Simulation summary

With HSE06, we obtain for a Mn2ZrWO8(100) slab [Cmmm] (9.7 Å thick) (remark: not the ground state; doubtful: it includes the strain energy of another functional's geometry) a surface energy γ of 1.42 J/m^2. With HSE06, we obtain for a Hf4ZrC2N3(110) slab [I4mm] (9.1 Å thick) (remark: doubtful: it includes the strain energy of another functional's geometry) a surface energy γ of 1.56 J/m^2.